Computed values

a Si dangling bond (backed by two Ge and one O) near the interface of HfO2/SiO2 on Si0.75Ge0.25(001) strained to Si, 0.4 Å into the Si0.75Ge0.25 from interface 4, the lower (001) face of Si0.75Ge0.25 against SiO2, total charge 0, reaction: Si• + H2O → Si-OH + H / LC-ωPBE (remark: one path at one site in one model; the molecule starts bonded to another atom; the released atom ends up bonded, not free; not checked against measurements) / energy of the reaction-path starting point relative to the neutral dangling bond and H$_2$O at infinite separation -1.21 eV
bixbyite In2O3 (Ia-3), P on O's site, charge +1, P relaxed off the site, no free-carrier scattering, 1e20 defects/cm³ / r²SCAN + T-matrix and Boltzmann transport (remark: this method missed its lab check on dopants that give free carriers; the defect's scattering is probably a little low) / average phonon-defect scattering rate at 0.5 THz 0.14 ns⁻¹ / average phonon-defect scattering rate at 1 THz 2.5 ns⁻¹ / average phonon-defect scattering rate at 1.5 THz 17 ns⁻¹ / average phonon-defect scattering rate at 2 THz 71 ns⁻¹ / average phonon-defect scattering rate at 3 THz 110 ns⁻¹ / average phonon-defect scattering rate at 4 THz 95 ns⁻¹
amorphous In-Ga-Zn oxide (In:Ga:Zn = 3:1:2), In atom (bonded to 5 O; 3.07 Å from the defect) at interstitial H (charge +1; as a hydroxyl; nearest metals Zn at 2.5 Å, In at 2.7 Å, Ga at 2.8 Å, Ga at 3.0 Å and In at 3.1 Å) / HSE06 on r²SCAN geometries (remark: such values missed their lab check, which had only other elements; a learned potential made the glass; the structure isn't a minimum in HSE06) / ¹¹⁵In quadrupolar coupling constant C_Q 257 MHz
amorphous InGaZnO4 of low density (5.24 g/cm³), In atom (bonded to 4 O; 3.73 Å from the defect) at an O vacancy holding one H (charge -1; as H on metal; the missing O was bonded to 2 In and 1 Zn; nearest metals In at 1.6 Å, In at 1.8 Å, Zn at 2.2 Å, Zn at 2.6 Å and In at 3.4 Å) / DFT-r2SCAN (remark: such values missed their lab check, which had only other elements; a learned potential made the glass; metals trap two of the electrons, and in HSE06 such forms are almost never as stable as charge +1) / ¹¹⁵In quadrupolar coupling constant C_Q 267 MHz / asymmetry η$_Q$ of the quadrupole coupling tensor 0.70
one iron atom on an unsupported 1T-ZrS$_2$ monolayer with two sulfur vacancies, one on each side, at the closest possible distance, at its final position after adsorption / r²SCAN+rVV10 / atoms-in-molecules (AIM) charge on Fe -0.23 e / shortest Fe-S distance 2.23 Å / shortest Fe-Zr distance 2.69 Å
a-InGaO (In:Ga = 1:5), O atom (bonded to 3 Ga; 3.43 Å from the defect) at interstitial H (charge -1; as H on metal; nearest metals Ga at 1.6 Å, Ga at 2.6 Å, Ga at 3.1 Å, Ga at 3.2 Å and Ga at 3.3 Å) / LAK on r²SCAN geometries (remark: such values missed their lab check; a learned potential made the glass; usually not the lowest form at this charge) / ¹⁷O quadrupole coupling C_Q (eQV_zz/h) -5.19 MHz
Ag (Fm$\bar{3}$m, No. 225), Mo substitutional / DFT-PBEsol (remark: this method missed its lab check) / ΔE$_f$ at a hydrostatic volume change ΔV/V$_0$ = -1.5% 3 meV / ΔE$_f$ at a hydrostatic volume change ΔV/V$_0$ = +1.5% -2 meV / change in defect formation energy at -2% biaxial strain in the (111) plane 20 meV / change in defect formation energy at +2% biaxial strain in the (111) plane 23 meV / change in defect formation energy at -1% strain under uniaxial stress along [100] 0 meV / change in defect formation energy at +1% strain under uniaxial stress along [100] -1 meV
amorphous HfO$_2$ surface with an OH density of 6.7 nm⁻², reaction O-H* + PCl3 → O-PCl2* + HCl, cell footprint 1.19 nm², gas pressure set to 10 Pa / transition-state theory on HSE06-D3(BJ)//r²SCAN+rVV10 (remark: r2SCAN+rVV10 missed its lab check on sticking probabilities; one patch of a glass that a learned potential made; other bonds change too; with estimated vibrations) / log10(k/s⁻¹) from the adsorbed state at 250 °C 4.8
N + Ar system (two neutral atoms in free space), lowest unrestricted SCF solution located / scalar-relativistic MP2 (remark: unlike r2SCAN's) / number of spin-up minus spin-down electrons with the atoms 1.8 Å apart 3
CHC on Mo(111), surface cell area 1.2 nm² / optB88-vdW//rev-vdW-DF2 (remark: lies above a mixture of thinner and denser layers in rev-vdW-DF2) / average formation energy per adsorbate at a coverage of 11.6 nm⁻², relative to gas-phase CH$_4$ and H$_2$ 2.69 eV
NiSi (Pnma, No. 62), Fe diffusion via vacancies, Ni-substitutional, in a pair with V_Ni, axes chosen so that c > a > b / RPBE on r²SCAN geometries (remark: not checked against measurements; an upper bound; activation energies built on it missed their lab check) / E$_m$ along [010] 2.42 eV / upper bound on the barrier to 3D long-range migration, E$_m$ 2.87 eV / highest transition-state energy among the impurity hops, referenced to the ground-state impurity–vacancy complex 2.42 eV
AlCl3 on a (2×2)-O overlayer at fcc hollows on Ir(111), θ_O = 1/4 ML, non-dissociative adsorption, θ = 0.98 nm⁻² / r²SCAN+rVV10 / shortest Cl(adsorbate)-Ir(surface) bond length 2.44 Å / shortest Al(adsorbate)-O(surface) bond length 1.80 Å / largest Al-Cl bond length change upon adsorption 0.196 Å